r²SCAN+U+rVV10 run on Rb2LiMnCl6 (I4/mmm, No. 139) finished: ΔE_f = -1.9 eV/atom
r2SCAN meta-GGA run on La2Mn4Si3H2 (I4/mmm, No. 139) finished: ΔE_f = -0.5 eV/atom
r2SCAN meta-GGA run on CrNiAs (F-43m) finished: ΔE_f = -0.2 eV/atom
r2SCAN meta-GGA run on Zr3OsC (P4/mmm) finished: ΔE_f = -0.6 eV/atom
GGA-PBE run on TaMoS (P4/nmm) finished: ΔE_f = -0.5 eV/atom
r2SCAN meta-GGA run on Zr10Pb3Bi3 (P-62m, No. 189) finished: ΔE_f = -0.4 eV/atom
r²SCAN+rVV10 run on CsRbSc2Br6 (P-6m2) finished: ΔE_f = -1.9 eV/atom
r2SCAN meta-GGA run on YCuTeSe (P3m1) finished: ΔE_f = -1.2 eV/atom
r2SCAN meta-GGA run on YRh2Al3 (P6/mmm, No. 191) finished: ΔE_f = -1.0 eV/atom
r²SCAN+U run on Li3Co5O8 (C2/m) finished: ΔE_f = -1.5 eV/atom
r²SCAN+rVV10 run on VI2Br (C2/m, No. 12) finished: ΔE_f = -0.8 eV/atom
HSE06 hybrid DFT run on BaGd2O4 (Pnma) finished: ΔE_f = -3.3 eV/atom
r2SCAN meta-GGA run on Au3Zn (Imma, No. 74) finished: ΔE_f = -0.1 eV/atom
r2SCAN meta-GGA run on Pt2Tl (Fd-3m) finished: ΔE_f = -0.1 eV/atom
GGA-PBEsol run on Ni2Os(CN)6 (P-31m, No. 162) finished: ΔE_f = 0.4 eV/atom
r2SCAN meta-GGA run on thallium lead iodide (Cmcm, No. 63) finished: ΔE_f = -0.8 eV/atom